| Compound | Space group | System | Functional | Remark | Result |
|---|---|---|---|---|---|
| an extra N atom in amorphous Ta4N | - | mean over cells | r2SCAN on a learned potential's geometries | exchange with the host's own atoms wasn't searched, and may be easier; a learned potential made the glass | mean hop length along the easiest endless path 1.7 Å |
| hydroxylated m-HfO₂(1̄11) slab with 2.3 singly coordinated and 2.3 bridge-bonded OH groups per nm² of surface | - | F atom (bonded to Ti; accepting an H bond from O; one of 2 alike) of intact adsorbed TiF4, coverage 0.76 per nm² | r2SCAN+rVV10 | - | bond length F-Ti 1.82 Å; hydrogen-bond length from H to its acceptor (accepted from O) 1.74 Å; height above the adsorbate-free surface's top heavy atom 1.4 Å |
| a-InGaZnO (In:Ga:Zn = 1:2:1) | - | O atom (bonded to 1 In and 2 Ga; 2.77 Å from the defect) at interstitial H (charge +1; as a hydroxyl; nearest metals Ga at 2.4 Å, Ga at 2.4 Å, Zn at 2.6 Å, Zn at 2.7 Å and In at 2.8 Å) | HSE06 on r2SCAN geometries | such values missed their lab check; a learned potential made the glass | quadrupole coupling C_Q of ¹⁷O 4.87 MHz |
| amorphous form of Ga₂O₃ | - | O atom (bonded to 3 Ga; 3.25 Å from the defect) at interstitial H (charge +1; as a hydroxyl; nearest metals Ga at 2.4 Å, Ga at 2.5 Å, Ga at 2.8 Å, Ga at 3.0 Å and Ga at 3.1 Å) | r2SCAN | not checked against measurements; a learned potential made the glass; includes a lasting rearrangement of the glass; without the cell's charged background, about 0.2 eV higher per unit of positive charge; with the core hole its sign may differ | initial-state O 1s binding-energy shift (relative to its element's mean in the defect-free film) 0.25 eV; initial-state O 1s binding-energy shift (relative to the same atom without the defect) 0.14 eV |
| a-InGaZnO (In:Ga:Zn = 1:3:2) | - | Ga atom (bonded to 4 O; 3.77 Å from the defect) at an O vacancy (charge 0; the missing O was bonded to 2 Ga and 1 Zn; nearest metals Ga at 1.7 Å, Ga at 1.7 Å, Zn at 2.8 Å, Ga at 3.2 Å and Ga at 3.3 Å) | LAK on r2SCAN geometries | such values missed their lab check; a learned potential made the glass | quadrupole coupling C_Q of ⁷¹Ga -6.8 MHz |
| adsorbed CF₂CCHC(CF₂)O → adsorbed CFCCHC(CF₂)O + adsorbed F on θ-CuAl₂(101) with Al/Cu termination | - | - | harmonic transition-state theory on optB88-vdW//rev-vdW-DF2 | the same calculation in rev-vdW-DF2 missed its lab check on barriers | log10 of the forward rate constant in s⁻¹ (200 °C) 8.2; log10 of the forward rate constant in s⁻¹ (300 °C) 8.9; log10 of the forward rate constant in s⁻¹ (400 °C) 9.3 |
| Nb₄N₃ | I4/mmm | osmium atom occupying a nitrogen lattice site (Os_N), the lowest of the inequivalent sites, rich limits set by the pure elements or spontaneous vacancies, ignoring other compounds | r2SCAN | not checked against measurements | solution energy (Nb-rich, Os from bulk Os) 5.78 eV; solution energy (N-rich, Os from bulk Os) 7.95 eV |
| HF₂⁻ attack on a Ti(OH)F₂-OTi(OH)₃ cluster representing TiO₂ with Ti–O bond rupture in aqueous medium | - | 3 further explicit waters, etchant at 1 mol/L, a path on which the metal first binds the new group | ωB97M-V/SMD//B3LYP-D4 | this method missed its lab check; includes the metal's uptake of water; the metal may hold too few waters; forms with a further bridge, which can be much lower, were left out | Gibbs energy of the third intermediate relative to the separated reactants (with the bond whole and a new group other than water on the metal, 25 °C) -68.1 kJ/mol; Gibbs energy of the fourth transition state relative to the separated reactants (Ti-O breaks, 25 °C) -30.2 kJ/mol; Gibbs energy of the product complex relative to the separated reactants (25 °C) -61.9 kJ/mol |
| reaction of Si(CH₃)₂(OSiH₃)(CH₂CH₂CF₃) with H₂O in water to give Si(OH)(CH₃)₂(CH₂CH₂CF₃) and SiH₃(OH) | - | undissociated molecules at 1 mol/L in pure water, no explicit solvent | r2SCAN-D4/SMD//B3LYP-D4 | checked against only a few measurements | Gibbs energy of reaction at 25 °C 8.2 kJ/mol |
| amorphous SiO₂ with a free OH coverage of 1.4 per nm² | - | reaction Si(HCOO)* + HCOOH(g) → Si(HCOO)2* + H* (on O) at a top Si atom (originally bonded to 4 O), 1.45 nm² cell | rev-vdW-DF2//r2SCAN+rVV10 | not checked against measurements; a state may be metastable; another Si also takes a fifth neighbour, which the equation doesn't show; one patch of a glass that a learned potential made; the site is in a strained three-membered ring; the surface is metastable, as it has a lower form | reaction energy of the ligand's uptake -0.50 eV |
| amorphous Ta₂O₅ with a surface OH density of 4.7 nm⁻² | - | surface Ta atom (bonded to 5 O, and to Cl of the adsorbate; 1.9 Å below the adsorbate-free surface's top heavy atom) beside reacted SiH2Cl2 (split into ClH2Si (on O) and Cl (on Ta)), coverage 0.79 per nm² | r2SCAN ΔSCF on r2SCAN+rVV10 geometries | its lab check passed, but had no case like this; one small patch, and a learned potential made the glass; the surface is metastable, as it has a lower form; its calibration, in a metal, may not carry over; other products may be lower; less sure for a transition metal in a compound | core-level Ta 4f7/2 binding energy (from the vacuum level of the adsorbate-free surface, calibrated to one measured line) 30.94 eV |
| HfC | Fm3̄m | Os impurity, rich limits set by the pure elements or spontaneous vacancies, ignoring other compounds | PBEsol on r2SCAN geometries | the same calculation in r2SCAN missed its lab check | equilibrium activation energy of diffusion by C vacancies, from its most stable site (Hf-rich) 5.24 eV; equilibrium activation energy of diffusion by C vacancies, from its most stable site (C-rich) 8.89 eV |